orthorhombic ruthenium diboride, (110) slab, 9.7 Å film by HSE (remark: doubtful: it includes the strain energy of another functional's geometry) => surface energy 2.36 J/m²
Ru-Rh-Pt compound Ru4RhPt3 (space group #99), (110) slab, 9.5 Å film by GGA-PBEsol => computed band gap 0.00 eV
LaPdAuAg (space group R3m), (11-20) surface, 6.9 Å film by r2SCAN+SOC => density of states within about 0.2 eV of the Fermi level 0.464 states/eV per atom
hafnium zirconium chromium nitride HfZr2CrN4 (space group #119), neutral hafnium vacancy, 32-atom cell by BLYP => density of states within about 0.4 eV of the Fermi level 0.362 states/eV per atom, spin polarisation near the Fermi level 17.11 %, largest spin moment on one atom 2.680 μB
IrSbP (space group #14) by GGA-PBEsol => shear modulus (Hill average) 103.9 GPa, Young's modulus (Hill average) 258.6 GPa, Poisson's ratio (Hill average) 0.245, longitudinal speed of sound in a polycrystal 5.441 km/s, transverse speed of sound in a polycrystal 3.164 km/s
AuGaSe2 (space group P42/m) by r2SCAN+SOC (remark: doubtful) => hole mass (harmonic mean over directions) 1.711 m_e
magnesium cadmium zinc oxide MgCdZn2O4 (space group #25), neutral zinc vacancy, 32-atom cell by r²SCAN => mean outward shift of the defect site's first shell of neighbours 0.282 Å, largest shift of a host atom 0.334 Å
Fe2Pd9Ni (space group P4/mmm), neutral Ni vacancy, 48-atom cell by GGA-PBEsol => density of states within about 0.4 eV of the Fermi level 1.089 states/eV per atom, spin polarisation near the Fermi level -35.53 %, largest spin moment on one atom 3.300 μB
cesium sodium lithium arsenide Cs2NaLi3As2 (space group #6), strontium-on-sodium substitution, 1 in 4 by HSE (remark: doubtful: the moment doesn't fit the electron count, so bands are partly filled on this k-mesh) => computed widest gap near the Fermi level 0.571 eV, computed gap between filled and empty levels 0.000 eV, net spin moment of the cell 0.750 μB, largest spin moment on one atom 0.052 μB
InGaSe2 (space group Pmn21) by GGA-PBEsol => shear modulus (Hill average) 23.16 GPa, Young's modulus (Hill average) 56.96 GPa, Poisson's ratio (Hill average) 0.230, longitudinal speed of sound in a polycrystal 3.311 km/s, transverse speed of sound in a polycrystal 1.962 km/s, elastic Debye temperature 225.5 K
Ni2CuAl3 (space group P4/mmm), (110) surface, 8.2 Å film by r²SCAN => computed band gap 0.00 eV
ScSb (space group P63/mmc), (11-20) surface, 4.1 Å film by r²SCAN => computed smallest direct gap 0.870 eV
Ti-Ag compound TiAg4 (space group #87) by r²SCAN => lattice constant a 6.501 Å, lattice constant c 3.983 Å, density 9.458 g/cm³, mean distance to the nearest neighbour 2.828 Å, shortest distance between two atoms 2.822 Å
palladium germanide Pd2Ge (space group #157), lithium-on-palladium substitution (11-fold site), 1 in 18 by HSE => substitution energy -0.03 eV
Ti-Au-Zn compound Ti4AuZn (space group #123) by HISS => density of states within about 0.4 eV of the Fermi level 0.424 states/eV per atom
Ca-Mg-La compound CaMgLa2 (space group #123), (110) slab, 14.1 Å film by r²SCAN => density of states within about 0.2 eV of the Fermi level 0.959 states/eV per atom